{"compound": "bare amorphous InGaZnO4", "system": "O atom (bonded to Mo) of intact adsorbed MoO2Cl2, coverage 0.86 per nm²", "method": "HSE06 ΔSCF on r2SCAN+rVV10 geometries", "remark": "not checked against measurements; one small patch, and a learned potential made the glass; partly dissociated, with a bond stretched by over 18%; at best metastable, as a reacted form is lower; less sure, as electrons probably drifted into a level that the hole pulls down", "O 1s binding energy shift relative to O bonded to Mo in gas-phase MoO2Cl2 [eV]": -0.99}